Crystal; Symmetry; Functional; Result; observed
monoclinic Nd1 O4 Ta1; P21/c; r²SCAN; "density 7.56 g/cm³; energy above competing phases 28 meV/atom"; -
Ni5Mn2O8; Immm; r²SCAN+U; "density 5.93 g/cm³; energy above competing phases 34 meV/atom"; -
tetragonal Mn2 Si1; P4/nmm; r²SCAN; "density 6.38 g/cm³; energy above competing phases 228 meV/atom; cohesive energy 3.83 eV/atom; states at Fermi level 0.37 per eV per atom"; Mn2 Si1 (phase not stated): density 6.2 g/cm³ (288 K)
tetragonal Mo2 Si2 Zn1; P4/mbm; r²SCAN; "density 7.47 g/cm³; energy above competing phases 111 meV/atom; cohesive energy 4.64 eV/atom; states at Fermi level 0.15 per eV per atom"; -
cubic Al2 Co1 Os1; Fm-3m; r²SCAN; "density 9.99 g/cm³; energy above competing phases 5 meV/atom; cohesive energy 5.51 eV/atom; states at Fermi level 0.28 per eV per atom"; -
ZrRe4N8; P63/mmc; r²SCAN; "density 10.52 g/cm³; cohesive energy 6.15 eV/atom; states at Fermi level 0.011 per eV per atom"; -
orthorhombic Ca3 Pb1 S4; Cmmm; r²SCAN+rVV10; "density 3.97 g/cm³; energy above competing phases 21 meV/atom; cohesive energy 4.76 eV/atom"; -
MgZn3O4; Pmn21; r²SCAN; "density 5.00 g/cm³; energy above competing phases 24 meV/atom; cohesive energy 4.13 eV/atom"; -
orthorhombic Ge5 Mn6 Pd7; Imm2; r²SCAN; "density 8.68 g/cm³; energy above competing phases 49 meV/atom; cohesive energy 4.14 eV/atom; states at Fermi level 0.30 per eV per atom"; -
orthorhombic Ac1 Br1 Te1; Pnma; r²SCAN; "density 5.94 g/cm³; energy above competing phases 55 meV/atom; cohesive energy 4.47 eV/atom"; -
Pb7Hf3O20; P2/c; r²SCAN; "density 9.63 g/cm³; energy above competing phases 16 meV/atom; cohesive energy 4.99 eV/atom"; -
monoclinic Cu2 Mn3 Ni1 O8; Cm; r²SCAN+U; "density 5.46 g/cm³; energy above competing phases 47 meV/atom"; -
monoclinic O7 Sr1 Ti3; P21/m; r²SCAN; "density 3.78 g/cm³; energy above competing phases 51 meV/atom; cohesive energy 6.58 eV/atom"; -
cubic Pt4 Si7; Fd-3m; GGA-PBEsol; "density 8.83 g/cm³; energy above competing phases 24 meV/atom; states at Fermi level 0.31 per eV per atom"; -
Cd2Nb2O7; I41md; r²SCAN; "density 6.16 g/cm³; energy above competing phases 11 meV/atom; cohesive energy 5.52 eV/atom"; Cd2Nb2O7 (cubic, Fd-3m): density 6.2 g/cm³
tetragonal Au1 In1 Pd2; I4/mmm; r²SCAN; "density 13.07 g/cm³; energy above competing phases 11 meV/atom; cohesive energy 3.97 eV/atom; states at Fermi level 0.25 per eV per atom"; -
monoclinic Cd4 O9 Ta2; Cc; r²SCAN; "density 8.32 g/cm³; energy above competing phases 21 meV/atom; cohesive energy 5.20 eV/atom"; -
tetragonal Ca1 Co1 Ru1 Si2; P4/nmm; r²SCAN; "density 5.42 g/cm³; energy above competing phases 129 meV/atom; cohesive energy 5.03 eV/atom; states at Fermi level 0.69 per eV per atom"; -
triclinic Al4 B4 Ba1 O14 Pb1; P-1; r²SCAN; "density 3.91 g/cm³; cohesive energy 6.32 eV/atom"; -
monoclinic Bi1 Na1 Se2; C2/c; r²SCAN+rVV10; "density 6.13 g/cm³; cohesive energy 3.10 eV/atom"; Bi1 Na1 Se2 (NaCl type, disordered cations, Fm-3m): density 6.4 g/cm³ (powder, pycnometer)
c-Zr3N4; I-43d; r²SCAN; "density 7.03 g/cm³; energy above competing phases 61 meV/atom; cohesive energy 6.92 eV/atom"; density 7.15 g/cm³ (cubic (c-Zr3N4))
CsAg7Bi8F32; I4/mmm; GGA-PBEsol; "density 7.07 g/cm³; energy above competing phases 39 meV/atom"; -
rhombohedral Mg2 Sb2 Te5 Yb6; R-3m; r²SCAN+rVV10; "density 7.42 g/cm³; energy above competing phases 10 meV/atom; cohesive energy 3.84 eV/atom"; -
PbTcO3; Imma; r²SCAN; "density 9.29 g/cm³; energy above competing phases 12 meV/atom; cohesive energy 5.02 eV/atom"; -
RbKBa5Nb8O26; Imm2; r²SCAN; "density 5.29 g/cm³; cohesive energy 6.39 eV/atom"; -
triclinic Al4 Ca4 Pr1 Tb3 Te16; P-1; r²SCAN+rVV10; "density 4.91 g/cm³; energy above competing phases 16 meV/atom"; -
orthorhombic Np2 Te3; Pnma; r²SCAN+rVV10; "density 8.93 g/cm³; energy above competing phases -79 meV/atom; cohesive energy 4.85 eV/atom"; -
VO; Cmcm; r²SCAN+U; "density 5.55 g/cm³; energy above competing phases 19 meV/atom"; VO (rock-salt, Fm-3m): density 5.758 g/cm³ (287 K)
triclinic B1 Cu12 Hg5 In1 Sn5 Te24; P1; HSEsol; density 6.71 g/cm³; -
Cs2MgBr4; Pnma; r²SCAN+rVV10; "density 3.79 g/cm³; energy above competing phases 25 meV/atom; cohesive energy 3.25 eV/atom"; -
hexagonal Ir1 Te1; P63/mmc; r²SCAN; "density 13.10 g/cm³; cohesive energy 4.62 eV/atom; states at Fermi level 0.478 per eV per atom"; -
Sm4MgRu; F-43m; r²SCAN; "density 7.15 g/cm³; states at Fermi level 0.93 per eV per atom"; -